Calculated properties

Formula & Case & Functional & Remark & ΔE$_{seg}$ (bulk Au substitutional reference, negative = exothermic segregation) [eV] \\
\hline
sulfur impurity at the CSL Σ5 (310)[001] symmetric tilt boundary in fcc gold & solute on the most highly compressed Au site, 0.54 nm² of boundary per solute atom & r²SCAN & this method missed its lab check & -0.34 \\